First-principles data

Calculations on SrCu₅In₂ (space group Immm) with DFT (r2SCAN) yield a volumetric mass density of 7.16 g/cm3.

With DFT (r2SCAN), we obtain for CsCaVO₄ (space group P2₁/m) (remark: elastically unstable) a volumetric mass density of 3.65 g/cm3.

Calculations on La₂Pt₃AuSn₄ (space group P4̄m2) with DFT (r2SCAN) yield a volumetric mass density of 11.1 g/cm3.

Calculations on Y₂Zn₃In (space group Fmmm) with DFT (r2SCAN) yield a volumetric mass density of 6.33 g/cm3.

With DFT (r2SCAN), we obtain for cubic trisilver phosphate a volumetric mass density of 6.37 g/cm3. In the lab, it shows a density of 6.37 g/cm³.

With DFT (r2SCAN), we obtain for Sr2Ge3Si (space group Fmmm) (remark: elastically unstable) a volumetric mass density of 4.61 g/cm3.

Calculations on LaCu2AlSn (space group P4/nmm) with DFT (r2SCAN) yield a volumetric mass density of 6.84 g/cm3.

Calculations on CeCr₂Si₂C (space group P4/mmm) with DFT (r2SCAN) yield a volumetric mass density of 6.06 g/cm3.

With DFT (r2SCAN), we obtain for Ca₂MnPd₃As₄ (space group P4̄m2) a volumetric mass density of 6.55 g/cm3.

Calculations on Sb(SeO₃)F (space group P2₁/m) with r2SCAN+rVV10 yield a volumetric mass density of 4.56 g/cm3.

Calculations on Ba₇SrTi₈O₂₄ (space group I4mm) with DFT (r2SCAN) yield a volumetric mass density of 5.87 g/cm3.

With DFT (r2SCAN), we obtain for TaCo₂Ni (space group R3̄m) a volumetric mass density of 12.5 g/cm3.

Calculations on In₈As (space group I4/mmm) with DFT (r2SCAN) yield a volumetric mass density of 7.09 g/cm3.

Calculations on Y₂HfCo₉ (space group R3̄m) with DFT (r2SCAN) yield a volumetric mass density of 8.72 g/cm3.

Calculations on Cr2MnAl (space group Immm) with DFT (r2SCAN) (remark: elastically unstable) yield a volumetric mass density of 5.55 g/cm3.

With DFT (r2SCAN), we obtain for Ag6Au2Ga (space group C2/m) a volumetric mass density of 11.8 g/cm3.